First-principles data

crystal	space group	system	method	remark	substitution energy [eV]
gamma-Ge3N4	Fd-3m	O substituting for N, 1 in 16	r²SCAN	doubtful: it includes the strain energy of another functional's geometry	-0.92
ordered In0.2Ga0.8N	No. 160	Si_Ga defect (site 2 of 4), on 1 of 12 sublattice sites	PET-OMAD-S (machine-learned potential)	-	-1.09
TaRu3	No. 221	vanadium-for-tantalum substitution, on 1 of 8 sublattice sites	MACE-MPA-0 (machine-learned potential)	-	0.34
Th8Cd3Cu	No. 89	Ga_Cd defect (site 3 of 3), on 1 of 6 sublattice sites	r²SCAN	-	-0.97
zincblende ZnO	-	Au_Zn defect, on 1 of 16 sublattice sites	PBE	doubtful	4.44
ordered W0.5Mo0.5Te2	No. 187	Nb_Mo defect, on 1 of 4 sublattice sites	optB86b-vdW	doubtful: it includes the strain energy of another functional's geometry	-0.40
HfSiO4	No. 141	Nb_Hf defect, on 1 of 6 sublattice sites	PET-OMat-S (machine-learned potential)	-	3.92
ordered Zn0.5Cd0.5GeP2	No. 82	Au_Cd defect, on 1 of 4 sublattice sites	AM05	doubtful: it includes the strain energy of another functional's geometry	0.55
KCuH3	No. 140	Ba_K defect, on 1 of 8 sublattice sites	PBE	doubtful: it includes the strain energy of another functional's geometry	-1.51
Y2GeSiO7	No. 8	N_O defect (site 5 of 5), on 1 of 21 sublattice sites	SevenNet-l3i5+D3(BJ) (machine-learned potential)	-	5.36
Y2ScInN4	P4mm	S substituting for N (next to 4 In, 1 Sc and 1 Y), 1 in 16	PBEsol	-	0.39
GeSi2N4	No. 6	Al_Ge defect (site 1 of 2), on 1 of 4 sublattice sites	LDA	doubtful: it includes the strain energy of another functional's geometry	-1.49
CaMg2	No. 194	La_Ca defect, on 1 of 12 sublattice sites	PET-MAD-S 1.6 (machine-learned potential)	-	-0.24
ordered WS1.5Se0.5	No. 187	Cl_S defect (site 3 of 3), on 1 of 18 sublattice sites	PBE	doubtful: it includes the strain energy of another functional's geometry	1.65
Ag3In2Sn	P4/mmm	Cd substituting for In, 1 in 8	PET-MAD-S 1.6 (machine-learned potential)	-	-0.09
GeSi2O6	No. 5	Ga_Ge defect, on 1 of 4 sublattice sites	LDA	doubtful: it includes the strain energy of another functional's geometry	2.50